First-principles data

Q: What does DFT (r2SCAN) give for BaAl(BO3)F2 (P63/m)?
A: The formation energy from the elements is -3.45 eV per atom.

Task: estimate the DFT (r2SCAN) result for Co3NiSn2 (P21/m).
Answer: mass per unit volume 9.43 g/cc, formation energy ΔEcp relative to the most competing phases 248 meV atom⁻¹, atomization energy per atom 4.05 eV per atom and DOS at the Fermi level 0.47 per eV per atom